DFT results

Compound & Space group & System & Theory & Proportion of the equilibrium crystal habit covered by {001} faces [%] \\
\hline
tetragonal La1 Te4 Tl1 & P4/nbm & face: (0 0 1) & r²SCAN+rVV10 & 36 \\
tetragonal Rb2 Sn1 Te4 Zn1 & I$\bar{4}$2m & - & r²SCAN+rVV10 & 0.0 \\
tetragonal Ba1 Sc1 Sn1 & I4/mmm & face: (0 0 1) & r²SCAN+rVV10 & 51 \\